crystal & symmetry & functional & remark & formation enthalpy [eV per atom] & measured \\
\hline
Hf3N4 & C2/m & PBEsol & - & -1.74 & - \\
Re3V4 & R-3m, no. 166 & r2SCAN & - & -0.44 & - \\
ZnAgAsO4 & I-4, no. 82 & SevenNet-0 (machine-learned potential) & - & -1.11 & - \\
SbGa2Al4P7 & Imm2 & PBEsol & - & -0.32 & - \\
AlMo2Co3 & P4/mmm, no. 123 & MACE-MPA-0 (machine-learned potential) & - & -0.16 & - \\
Co2LiSi & Fm-3m, no. 225 & WC & doubtful: it includes the strain energy of another functional's geometry & -0.43 & - \\
Ni3Hf4 & P6/mmm, no. 191 & MACE-MPA-0 (machine-learned potential) & - & -0.26 & - \\
Ga2Au3Ni3 & Pmmm, no. 47 & r2SCAN & - & -0.14 & - \\
Mo2FeTe4 & P-1 & PET-OMat-S (machine-learned potential) & - & -0.24 & - \\
Ni2PdFeN & P4/mmm, no. 123 & PBEsol & - & -0.13 & - \\
Al9Cu4Ni2 & P-3m1, no. 164 & PBEsol & - & -0.35 & - \\
NiRuVSi3 & R3m, no. 160 & r2SCAN & - & -0.35 & - \\
Zn4NbTi & F-43m, no. 216 & HSE06 & doubtful: it includes the strain energy of another functional's geometry & -0.11 & - \\
NiCo8Rh2 & C2/m, no. 12 & HSE06 & doubtful: it includes the strain energy of another functional's geometry & -0.18 & - \\
Nb2TiTa2C5 & R3m & rMS-RPBEl & - & -0.67 & - \\
MgGeTeO6 & P312, no. 149 & SCAN & - & -1.87 & - \\
SnCd4Se2Te3 & R-3m, no. 166 & PBEsol & - & -0.34 & - \\
Ni5RuWNb & Pmm2, no. 25 & r2SCAN & - & -0.08 & - \\
Al4AgNi2 & I4mm, no. 107 & PBEsol & - & -0.32 & - \\
MgAg2GeSe4 & P1 & r²SCAN+rVV10 & doubtful: it includes the strain energy of another functional's geometry & -0.50 & - \\
cubic Laves phase Co2Nb & - & HSE06 & - & 0.41 & formation enthalpy -13.7 kcal/mol (298 K) \\
InAg3Sb2 & Cmcm, no. 63 & rSCAN & doubtful: it includes the strain energy of another functional's geometry & 0.07 & - \\
CrHfTi & Imma, no. 74 & OFR2 & doubtful: it includes the strain energy of another functional's geometry & 0.10 & - \\
ordered CdPb4Se1.5S0.5Te3 & Pm, no. 6 & r2SCAN & doubtful: the cells may differ in a second way, such as a distortion that only some of them made, so their differences needn't come from the stated change & -0.48 & - \\